Relaxed structures from a DFT study of Ge on Si's site next to interstitial Cu in Si (Fd-3m)

They can include metastable forms and reference structures, such as a clean host or a free molecule. Learned potentials proposed many of the starting structures, and made any amorphous part.

A periodic cell (CuGeSi215, net moment 1 μB), relaxed in HSE06:
217
Lattice="16.3327 0 0 0 0 16.3327 0 -16.3327 0" pbc="T T T"
Si 0.681 -15.651 0.68
Si 6.125 -15.652 0.681
Si 11.569 -15.652 0.68
Si 3.404 -12.93 0.68
Si 8.847 -12.93 0.68
Si 14.291 -12.93 0.68
Si 0.681 -10.208 0.68
Si 6.125 -10.208 0.679
Si 11.569 -10.208 0.681
Si 3.403 -7.486 0.679
Si 8.847 -7.486 0.679
Si 14.291 -7.486 0.681
Si 0.681 -4.763 0.68
Si 6.125 -4.763 0.68
Si 11.569 -4.763 0.68
Si 3.403 -2.041 0.681
Si 8.847 -2.041 0.681
Si 14.291 -2.041 0.68
Si 4.764 -14.291 2.041
Si 10.208 -14.291 2.041
Si 15.653 -14.288 2.038
Si 2.042 -11.571 2.039
Si 7.486 -11.569 2.041
Si 12.93 -11.57 2.04
Si 4.764 -8.848 2.039
Si 10.208 -8.847 2.04
Si 15.653 -8.848 2.041
Si 2.042 -6.124 2.041
Si 7.487 -6.125 2.036
Si 12.929 -6.125 2.041
Si 4.766 -3.402 2.04
Si 10.206 -3.403 2.039
Si 15.653 -3.402 2.041
Si 2.042 -0.679 2.041
Si 7.486 -0.68 2.042
Si 12.93 -0.68 2.04
Si 3.403 -15.652 3.402
Si 8.846 -15.652 3.402
Si 14.289 -15.645 3.395
Si 0.681 -12.93 3.402
Si 6.125 -12.931 3.402
Si 11.569 -12.929 3.402
Si 3.405 -10.214 3.396
Si 8.848 -10.208 3.402
Si 14.292 -10.211 3.399
Si 0.682 -7.486 3.4
Si 6.131 -7.488 3.395
Si 11.568 -7.486 3.401
Si 3.406 -4.764 3.397
Si 8.843 -4.763 3.398
Si 14.291 -4.763 3.399
Si 0.681 -2.041 3.4
Si 6.125 -2.041 3.402
Si 11.564 -2.04 3.397
Si 4.779 -6.121 4.749
Si 15.656 -0.665 4.748
Si 2.042 -14.291 4.762
Si 7.486 -14.291 4.763
Si 12.93 -14.289 4.763
Si 4.764 -11.571 4.762
Si 10.208 -11.57 4.763
Si 15.653 -11.569 4.762
Si 2.039 -8.86 4.75
Si 12.928 -8.854 4.756
Si 7.487 -8.848 4.762
Si 10.201 -6.126 4.756
Si 15.648 -6.128 4.758
Si 2.051 -3.398 4.754
Si 7.486 -3.402 4.761
Si 12.918 -3.407 4.751
Si 4.766 -0.678 4.762
Si 10.207 -0.68 4.763
Si 6.125 -15.652 6.125
Si 0.681 -15.65 6.124
Si 11.564 -15.647 6.123
Si 3.403 -12.93 6.124
Si 8.847 -12.931 6.124
Si 14.291 -12.929 6.124
Si 0.682 -10.21 6.124
Si 6.131 -10.215 6.122
Si 11.568 -10.209 6.124
Si 3.445 -7.526 6.084
Si 8.846 -7.487 6.123
Si 14.29 -7.495 6.115
Si 0.689 -4.764 6.102
Si 6.128 -4.764 6.123
Si 11.557 -4.764 6.115
Si 3.406 -2.039 6.123
Si 8.846 -2.041 6.124
Si 14.255 -2.001 6.085
Si 2.087 -6.166 7.444
Si 15.638 -3.346 7.429
Si 4.766 -14.29 7.485
Si 10.206 -14.289 7.486
Si 15.653 -14.291 7.486
Si 2.042 -11.569 7.486
Si 7.487 -11.574 7.485
Si 12.929 -11.569 7.485
Si 4.779 -8.861 7.489
Si 10.201 -8.854 7.484
Si 15.648 -8.852 7.482
Si 12.896 -6.157 7.453
Si 7.486 -6.125 7.485
Si 4.772 -3.397 7.48
Si 10.206 -3.403 7.486
Si 2.051 -0.671 7.481
Si 7.486 -0.678 7.485
Si 12.918 -0.668 7.49
Si 3.406 -15.647 8.847
Si 8.843 -15.647 8.846
Si 14.291 -15.649 8.846
Si 0.681 -12.93 8.847
Si 6.125 -12.93 8.847
Si 11.569 -12.93 8.847
Si 3.406 -10.213 8.846
Si 8.843 -10.212 8.847
Si 14.291 -10.211 8.847
Si 0.689 -7.508 8.846
Si 6.128 -7.487 8.846
Si 11.557 -7.495 8.846
Cu 0.696 -4.764 8.847
Si 3.424 -4.763 8.847
Si 8.845 -4.763 8.847
Ge 14.253 -4.763 8.847
Si 0.689 -2.019 8.847
Si 6.128 -2.04 8.847
Si 11.557 -2.032 8.847
Si 2.042 -14.29 10.207
Si 7.487 -14.286 10.208
Si 12.929 -14.29 10.208
Si 4.766 -11.57 10.208
Si 10.206 -11.571 10.207
Si 15.653 -11.569 10.208
Si 2.051 -8.856 10.212
Si 12.918 -8.859 10.203
Si 7.486 -8.849 10.208
Si 4.772 -6.13 10.213
Si 10.206 -6.124 10.207
Si 2.087 -3.361 10.249
Si 7.486 -3.402 10.208
Si 12.896 -3.37 10.24
Si 4.779 -0.666 10.204
Si 10.201 -0.673 10.209
Si 15.648 -0.675 10.211
Si 15.638 -6.181 10.264
Si 11.568 -15.65 11.569
Si 0.682 -15.65 11.569
Si 6.131 -15.645 11.572
Si 3.403 -12.929 11.569
Si 8.847 -12.929 11.569
Si 14.291 -12.93 11.569
Si 0.681 -10.21 11.569
Si 6.125 -10.208 11.569
Si 11.564 -10.213 11.57
Si 3.406 -7.487 11.571
Si 8.846 -7.486 11.569
Si 14.255 -7.526 11.609
Si 0.689 -4.763 11.591
Si 6.128 -4.763 11.57
Si 11.557 -4.763 11.578
Si 3.445 -2.001 11.609
Si 8.846 -2.04 11.57
Si 14.29 -2.032 11.578
Si 4.764 -14.289 12.931
Si 10.208 -14.29 12.93
Si 15.652 -14.29 12.931
Si 2.042 -11.569 12.931
Si 7.486 -11.568 12.93
Si 12.93 -11.57 12.93
Si 15.656 -8.862 12.945
Si 4.766 -8.848 12.932
Si 10.207 -8.847 12.93
Si 2.051 -6.129 12.939
Si 7.486 -6.125 12.932
Si 12.918 -6.12 12.942
Si 4.779 -3.406 12.944
Si 10.201 -3.401 12.937
Si 15.648 -3.399 12.935
Si 2.039 -0.667 12.943
Si 7.487 -0.679 12.931
Si 12.928 -0.673 12.937
Si 8.848 -15.651 14.291
Si 3.405 -15.646 14.297
Si 14.292 -15.649 14.294
Si 0.681 -12.93 14.291
Si 6.125 -12.929 14.291
Si 11.569 -12.93 14.291
Si 3.403 -10.208 14.291
Si 8.846 -10.208 14.291
Si 14.289 -10.215 14.298
Si 0.681 -7.486 14.293
Si 6.125 -7.485 14.291
Si 11.564 -7.487 14.296
Si 3.406 -4.763 14.296
Si 8.843 -4.763 14.295
Si 14.291 -4.764 14.294
Si 0.682 -2.041 14.293
Si 6.131 -2.038 14.298
Si 11.568 -2.041 14.292
Si 2.042 -14.289 15.654
Si 7.486 -14.291 15.652
Si 12.93 -14.289 15.653
Si 4.764 -11.569 15.652
Si 10.208 -11.569 15.652
Si 15.653 -11.572 15.655
Si 2.042 -8.848 15.652
Si 7.486 -8.847 15.652
Si 12.93 -8.847 15.653
Si 4.766 -6.125 15.653
Si 10.206 -6.124 15.654
Si 15.653 -6.124 15.652
Si 2.042 -3.402 15.652
Si 7.487 -3.402 15.657
Si 12.929 -3.402 15.652
Si 4.764 -0.679 15.654
Si 10.208 -0.68 15.653
Si 15.653 -0.679 15.652

A periodic cell (CuGeSi215, charge +1), relaxed in HSE06:
217
Lattice="16.3327 0 0 0 0 16.3327 0 -16.3327 0" pbc="T T T"
Si 6.125 -15.651 0.681
Si 0.681 -15.647 0.681
Si 11.568 -15.647 0.68
Si 3.404 -12.93 0.681
Si 8.846 -12.93 0.681
Si 14.291 -12.93 0.681
Si 0.682 -10.213 0.681
Si 6.125 -10.209 0.681
Si 11.569 -10.213 0.681
Si 3.408 -7.487 0.68
Si 8.842 -7.486 0.681
Si 14.292 -7.515 0.688
Si 0.71 -4.764 0.687
Si 6.125 -4.764 0.681
Si 11.54 -4.763 0.688
Cu 14.289 -4.766 0.693
Si 3.408 -2.041 0.681
Si 8.841 -2.041 0.68
Si 14.291 -2.013 0.687
Si 4.766 -14.289 2.042
Si 10.206 -14.289 2.044
Si 15.653 -14.288 2.042
Si 2.044 -11.571 2.044
Si 7.483 -11.571 2.042
Si 12.93 -11.572 2.042
Si 10.195 -8.859 2.035
Si 4.765 -8.849 2.044
Si 7.483 -6.125 2.042
Si 4.767 -3.402 2.042
Si 2.054 -0.668 2.035
Si 7.484 -0.679 2.044
Si 15.662 -8.857 2.056
Si 12.885 -6.17 2.088
Si 2.052 -6.135 2.055
Si 10.198 -3.393 2.056
Si 15.696 -3.359 2.087
Si 12.92 -0.671 2.055
Si 8.845 -15.65 3.403
Si 3.409 -15.646 3.406
Si 14.292 -15.645 3.406
Si 0.682 -12.93 3.404
Si 6.125 -12.93 3.404
Si 11.568 -12.93 3.404
Si 3.405 -10.21 3.403
Si 8.841 -10.214 3.406
Si 14.291 -10.216 3.406
Si 0.687 -7.492 3.409
Si 6.125 -7.487 3.404
Si 11.529 -7.526 3.443
Si 3.41 -4.763 3.406
Si 8.839 -4.764 3.406
Si 14.291 -4.764 3.428
Si 0.72 -2.002 3.443
Si 6.125 -2.04 3.404
Si 11.563 -2.035 3.409
Si 2.043 -14.289 4.765
Si 7.485 -14.29 4.765
Si 12.928 -14.289 4.767
Si 4.765 -11.57 4.765
Si 10.206 -11.571 4.765
Si 15.654 -11.572 4.767
Si 2.047 -8.852 4.769
Si 12.936 -8.86 4.777
Si 7.484 -8.848 4.765
Si 4.766 -6.127 4.767
Si 10.195 -6.118 4.777
Si 15.662 -6.135 4.769
Si 2.055 -3.409 4.777
Si 7.483 -3.401 4.767
Si 12.92 -3.393 4.769
Si 4.766 -0.679 4.765
Si 10.203 -0.675 4.769
Si 15.646 -0.668 4.777
Si 6.126 -15.651 6.126
Si 11.568 -15.65 6.127
Si 0.685 -15.646 6.131
Si 3.404 -12.929 6.126
Si 8.846 -12.931 6.126
Si 14.291 -12.93 6.125
Si 0.681 -10.21 6.127
Si 6.124 -10.209 6.126
Si 11.565 -10.215 6.131
Si 3.405 -7.487 6.127
Si 8.84 -7.49 6.131
Si 14.291 -7.486 6.13
Si 0.681 -4.763 6.13
Si 6.125 -4.764 6.125
Si 11.568 -4.764 6.13
Si 3.409 -2.038 6.131
Si 8.845 -2.041 6.127
Si 14.291 -2.041 6.13
Si 4.764 -14.291 7.486
Si 10.207 -14.291 7.487
Si 15.652 -14.287 7.487
Si 2.043 -11.57 7.487
Si 7.485 -11.57 7.486
Si 12.93 -11.573 7.487
Si 4.764 -8.848 7.487
Si 10.206 -8.849 7.487
Si 15.654 -8.849 7.487
Si 2.044 -6.127 7.487
Si 7.482 -6.125 7.487
Si 12.929 -6.125 7.488
Si 4.768 -3.402 7.487
Si 10.206 -3.401 7.487
Si 15.653 -3.402 7.488
Si 2.044 -0.679 7.487
Si 7.485 -0.679 7.487
Si 12.928 -0.679 7.487
Si 3.404 -15.651 8.847
Si 8.846 -15.651 8.846
Si 14.291 -15.648 8.844
Si 0.682 -12.93 8.847
Si 6.125 -12.93 8.847
Si 11.567 -12.931 8.847
Si 3.404 -10.209 8.846
Si 8.846 -10.209 8.847
Si 14.291 -10.212 8.844
Si 0.682 -7.487 8.847
Si 6.124 -7.487 8.847
Si 11.567 -7.488 8.846
Si 3.407 -4.764 8.844
Si 8.843 -4.764 8.844
Si 14.291 -4.764 8.846
Si 0.682 -2.04 8.846
Si 6.125 -2.04 8.847
Si 11.568 -2.041 8.847
Si 2.043 -14.29 10.207
Si 7.486 -14.291 10.207
Si 12.93 -14.289 10.206
Si 4.764 -11.569 10.207
Si 10.206 -11.57 10.207
Si 15.652 -11.571 10.206
Si 12.927 -8.854 10.201
Si 2.043 -8.848 10.206
Si 7.484 -8.848 10.207
Si 4.766 -6.125 10.206
Si 10.201 -6.127 10.201
Si 15.652 -6.124 10.205
Si 2.049 -3.4 10.201
Si 7.484 -3.403 10.206
Si 12.93 -3.403 10.205
Si 4.765 -0.679 10.207
Si 10.207 -0.679 10.206
Si 15.655 -0.673 10.201
Si 6.125 -15.651 11.568
Si 0.682 -15.649 11.567
Si 11.566 -15.647 11.564
Si 3.404 -12.93 11.568
Si 8.846 -12.93 11.568
Si 14.291 -12.93 11.568
Si 0.684 -10.213 11.564
Si 6.125 -10.209 11.568
Si 11.568 -10.211 11.567
Si 3.408 -7.489 11.564
Si 8.844 -7.487 11.567
Si 14.291 -7.494 11.556
Si 0.689 -4.764 11.556
Si 6.125 -4.764 11.568
Si 11.561 -4.764 11.556
Si 3.406 -2.04 11.567
Si 8.841 -2.038 11.564
Si 14.291 -2.033 11.556
Si 4.766 -14.289 12.929
Si 10.206 -14.289 12.929
Si 15.654 -14.289 12.928
Si 2.043 -11.571 12.929
Si 7.484 -11.571 12.929
Si 12.928 -11.571 12.928
Si 10.198 -8.857 12.925
Si 15.645 -8.859 12.919
Si 4.766 -8.848 12.929
Si 12.895 -6.16 12.9
Si 2.054 -6.118 12.919
Si 7.484 -6.127 12.928
Si 4.766 -3.401 12.928
Si 10.196 -3.409 12.919
Si 15.687 -3.367 12.899
Si 2.052 -0.67 12.924
Si 7.484 -0.679 12.929
Si 12.937 -0.668 12.919
Si 3.408 -15.647 14.291
Si 8.838 -15.644 14.288
Si 14.291 -15.646 14.291
Si 0.682 -12.93 14.29
Si 6.125 -12.93 14.29
Si 11.568 -12.93 14.29
Si 3.411 -10.216 14.288
Si 8.842 -10.213 14.291
Si 14.291 -10.214 14.291
Si 0.723 -7.529 14.255
Si 6.125 -7.487 14.29
Si 11.555 -7.499 14.286
Si 3.408 -4.764 14.291
Si 8.841 -4.763 14.291
Ge 14.292 -4.764 14.254
Si 0.694 -2.028 14.286
Si 6.125 -2.04 14.29
Si 11.526 -1.999 14.255
Si 12.922 -8.853 15.643
Si 15.715 -6.187 15.633
Si 10.202 -6.133 15.643
Si 2.048 -3.394 15.643
Si 12.868 -3.34 15.633
Si 15.661 -0.674 15.643
Si 2.044 -14.289 15.651
Si 7.482 -14.288 15.653
Si 12.93 -14.288 15.652
Si 4.767 -11.572 15.653
Si 10.206 -11.571 15.651
Si 15.653 -11.572 15.652
Si 2.058 -8.863 15.658
Si 7.484 -8.849 15.651
Si 4.767 -6.125 15.652
Si 7.483 -3.402 15.652
Si 4.766 -0.679 15.651
Si 10.192 -0.664 15.658

A periodic cell (CuGeSi215, charge +1), relaxed in HSE06:
217
Lattice="16.3327 0 0 0 0 16.3327 0 -16.3327 0" pbc="T T T"
Si 0.681 -15.651 0.68
Si 6.126 -15.651 0.681
Si 11.568 -15.651 0.68
Si 3.404 -12.93 0.68
Si 8.847 -12.93 0.68
Si 14.29 -12.93 0.68
Si 0.681 -10.209 0.68
Si 6.126 -10.209 0.68
Si 11.568 -10.21 0.681
Si 3.404 -7.488 0.68
Si 8.847 -7.488 0.68
Si 14.29 -7.487 0.68
Si 0.681 -4.764 0.68
Si 6.125 -4.764 0.68
Si 11.568 -4.764 0.681
Si 3.404 -2.04 0.68
Si 8.847 -2.04 0.681
Si 14.29 -2.04 0.68
Si 4.765 -14.291 2.041
Si 10.207 -14.291 2.041
Si 15.653 -14.288 2.038
Si 2.042 -11.571 2.039
Si 7.486 -11.57 2.041
Si 12.929 -11.572 2.039
Si 4.765 -8.849 2.039
Si 10.207 -8.849 2.04
Si 15.651 -8.849 2.04
Si 2.042 -6.125 2.038
Si 7.487 -6.125 2.037
Si 12.928 -6.127 2.04
Si 4.767 -3.401 2.039
Si 10.206 -3.403 2.039
Si 15.652 -3.402 2.039
Si 2.044 -0.679 2.04
Si 7.487 -0.679 2.041
Si 12.929 -0.679 2.039
Si 3.403 -15.651 3.401
Si 8.847 -15.651 3.402
Si 14.288 -15.644 3.394
Si 0.681 -12.93 3.402
Si 6.126 -12.931 3.401
Si 11.568 -12.93 3.401
Si 3.406 -10.214 3.396
Si 8.847 -10.21 3.401
Si 14.291 -10.213 3.397
Si 0.681 -7.486 3.398
Si 6.131 -7.49 3.396
Si 11.567 -7.487 3.4
Si 3.406 -4.764 3.395
Si 8.844 -4.764 3.398
Si 14.291 -4.764 3.397
Si 0.681 -2.041 3.397
Si 6.127 -2.041 3.401
Si 11.564 -2.038 3.397
Si 15.659 -0.665 4.748
Si 2.044 -14.29 4.762
Si 7.487 -14.291 4.762
Si 12.929 -14.289 4.762
Si 4.765 -11.571 4.762
Si 10.207 -11.571 4.762
Si 15.651 -11.571 4.762
Si 2.035 -8.859 4.751
Si 12.924 -8.858 4.753
Si 7.487 -8.849 4.762
Si 4.777 -6.118 4.75
Si 10.201 -6.127 4.756
Si 15.643 -6.133 4.758
Si 2.056 -3.393 4.754
Si 7.487 -3.401 4.762
Si 12.919 -3.41 4.752
Si 4.769 -0.675 4.758
Si 10.206 -0.68 4.763
Si 6.127 -15.65 6.124
Si 0.681 -15.647 6.124
Si 11.564 -15.647 6.121
Si 3.404 -12.93 6.123
Si 8.847 -12.931 6.123
Si 14.29 -12.93 6.123
Si 0.681 -10.213 6.124
Si 6.131 -10.215 6.121
Si 11.567 -10.211 6.124
Si 3.443 -7.525 6.085
Si 8.846 -7.488 6.123
Si 14.286 -7.5 6.111
Si 0.688 -4.763 6.096
Si 6.13 -4.764 6.124
Si 11.556 -4.764 6.116
Si 3.409 -2.035 6.118
Si 8.847 -2.041 6.124
Si 14.255 -1.999 6.082
Si 2.088 -6.17 7.441
Si 15.633 -3.341 7.423
Si 4.767 -14.289 7.484
Si 10.206 -14.289 7.486
Si 15.652 -14.288 7.485
Si 2.042 -11.572 7.485
Si 7.487 -11.573 7.485
Si 12.928 -11.571 7.484
Si 4.777 -8.86 7.492
Si 10.201 -8.854 7.483
Si 15.643 -8.853 7.477
Si 12.899 -6.16 7.45
Si 7.488 -6.126 7.485
Si 4.77 -3.393 7.476
Si 10.205 -3.403 7.486
Si 2.056 -0.671 7.476
Si 7.487 -0.679 7.484
Si 12.919 -0.669 7.492
Si 3.406 -15.644 8.847
Si 8.844 -15.648 8.847
Si 14.291 -15.647 8.846
Si 0.681 -12.93 8.847
Si 6.125 -12.93 8.847
Si 11.568 -12.93 8.847
Si 3.406 -10.216 8.846
Si 8.844 -10.212 8.847
Si 14.291 -10.214 8.847
Si 0.688 -7.515 8.847
Si 6.13 -7.487 8.846
Si 11.556 -7.494 8.847
Cu 0.693 -4.763 8.847
Si 3.428 -4.764 8.847
Si 8.846 -4.764 8.847
Ge 14.253 -4.764 8.846
Si 0.688 -2.013 8.847
Si 6.13 -2.041 8.847
Si 11.556 -2.033 8.847
Si 2.042 -14.288 10.208
Si 7.487 -14.287 10.208
Si 12.928 -14.289 10.21
Si 4.767 -11.572 10.21
Si 10.206 -11.571 10.208
Si 15.652 -11.572 10.209
Si 2.055 -8.857 10.217
Si 12.919 -8.859 10.201
Si 7.487 -8.849 10.21
Si 4.769 -6.135 10.218
Si 10.204 -6.125 10.208
Si 7.488 -3.402 10.209
Si 12.899 -3.368 10.243
Si 4.777 -0.667 10.201
Si 10.201 -0.673 10.21
Si 15.643 -0.675 10.216
Si 15.633 -6.187 10.27
Si 2.088 -3.358 10.253
Si 0.681 -15.647 11.569
Si 6.131 -15.646 11.573
Si 11.567 -15.649 11.57
Si 3.404 -12.93 11.57
Si 8.847 -12.93 11.571
Si 14.29 -12.93 11.57
Si 0.681 -10.214 11.57
Si 6.127 -10.21 11.57
Si 11.564 -10.214 11.572
Si 3.409 -7.492 11.575
Si 8.847 -7.487 11.57
Si 14.255 -7.528 11.611
Si 0.688 -4.764 11.598
Si 6.13 -4.764 11.569
Si 11.556 -4.764 11.577
Si 3.443 -2.002 11.609
Si 8.846 -2.04 11.571
Si 14.286 -2.028 11.583
Si 4.765 -14.289 12.932
Si 10.207 -14.29 12.931
Si 15.651 -14.29 12.932
Si 2.044 -11.571 12.932
Si 7.487 -11.57 12.931
Si 12.929 -11.571 12.931
Si 4.769 -8.853 12.935
Si 15.658 -8.863 12.946
Si 10.206 -8.848 12.931
Si 2.055 -6.135 12.94
Si 7.487 -6.127 12.932
Si 12.919 -6.118 12.942
Si 4.777 -3.409 12.943
Si 10.201 -3.4 12.937
Si 15.643 -3.394 12.936
Si 2.035 -0.668 12.942
Si 7.487 -0.679 12.932
Si 12.924 -0.67 12.94
Si 8.847 -15.651 14.292
Si 3.406 -15.646 14.297
Si 14.291 -15.647 14.296
Si 0.681 -12.93 14.292
Si 6.126 -12.929 14.292
Si 11.568 -12.931 14.292
Si 3.403 -10.21 14.293
Si 8.846 -10.209 14.292
Si 14.288 -10.217 14.299
Si 0.681 -7.487 14.297
Si 6.127 -7.487 14.293
Si 11.564 -7.489 14.297
Si 3.406 -4.763 14.299
Si 8.844 -4.764 14.295
Si 14.291 -4.764 14.297
Si 0.681 -2.041 14.296
Si 6.131 -2.038 14.298
Si 11.567 -2.041 14.294
Si 2.042 -14.289 15.654
Si 7.486 -14.291 15.653
Si 12.929 -14.289 15.654
Si 4.765 -11.57 15.653
Si 10.207 -11.57 15.652
Si 15.653 -11.573 15.655
Si 2.044 -8.849 15.654
Si 7.487 -8.848 15.653
Si 12.929 -8.849 15.654
Si 4.767 -6.127 15.655
Si 10.206 -6.125 15.654
Si 15.652 -6.126 15.655
Si 2.042 -3.402 15.655
Si 7.487 -3.402 15.656
Si 12.928 -3.401 15.654
Si 4.765 -0.679 15.654
Si 10.207 -0.679 15.654
Si 15.651 -0.679 15.654
